When a 2D sheet of Ge₃H (with F for the outermost H) is calculated with r2SCAN meta-GGA, the E_vac − E_CBM is 7.20 eV.
We ran HSE06@PBE on a sheet of W2S3Se (Cm) (1 layer) (remark: doubtful) and found that its E_vac − E_CBM is 3.55 eV.
When the (11-20) surface of hexagonal La2O2S (P-3m1) (8.0 Å film) is calculated with PBEsol+D3, the E_vac − E_CBM is 1.55 eV.
We ran rSCAN on the (001) surface plane of lithium hexafluoroplatinate(IV) (P4₂/mnm) (4.6 Å film) and found that its E_vac − E_CBM is 4.44 eV.
When the (100) surface plane of YSc₂In₃N₆ (C2/m) (13.9 Å film) is calculated with r2SCAN meta-GGA, the E_vac − E_CBM is 2.69 eV.
We ran optB88-vdW on the (100) surface of Mg2Cd2HgTeSe4 (C2) (14.5 Å film) (remark: doubtful: the cells may differ in a second way, such as a distortion that only some of them made, so their differences needn't come from the stated change) and found that its E_vac − E_CBM is 4.75 eV.
When the (111) surface plane of cesium hexaiodostannate(IV) double perovskite (6.7 Å film) is calculated with r2SCAN meta-GGA, the E_vac − E_CBM is 5.01 eV.
We ran HSE06 hybrid DFT on the (101̄0) surface plane of wurtzite indium(III) antimonide (8.1 Å film) and found that its E_vac − E_CBM is 3.72 eV. In the lab, InSb (F-43m) shows an electron affinity of 4.59 eV (300 K).
When a (100)-oriented film of zirconium oxide (about 9 Å thick) is calculated with DFT (PBE), the E_vac − E_CBM is 2.25 eV.
When the (0001) surface plane of β-germanium(IV) nitride (P6₃/m) (7.8 Å film) is calculated with DFT (PBEsol), the E_vac − E_CBM is 5.28 eV.
We ran DFT (PBE) on the (112̄0) surface plane of In₅PAs₂Sb₂ (R3m) (4.5 Å film) and found that its E_vac − E_CBM is 3.70 eV.
We ran DFT (PBEsol) on a (0001)-oriented film of silicon dioxide (about 7 Å thick) and found that its E_vac − E_CBM is 4.90 eV.
We ran WC on the (110) surface plane of indium(III) phosphide (14.5 Å film) and found that its E_vac − E_CBM is 4.18 eV. Experimentally, the (110) surface of InP (F-43m) has an electron affinity of 4.38 eV (single crystal, (110) face, photoelectric threshold minus gap).
We ran WC on a (010)-oriented film of lanthanum borate (about 8 Å thick) and found that its E_vac − E_CBM is 2.36 eV.
We ran HSE06+D3(BJ) on the (110) surface of chalcopyrite CdSnAs2 (I-42d) (6.5 Å film) and found that its E_vac − E_CBM is 4.49 eV. Experiment gives CdSnAs2 (I-42d) an electron affinity of 4.9 eV.
When a sheet of Zn2AsBr is calculated with DFT (PBE) (remark: doubtful), the E_vac − E_CBM is 4.05 eV.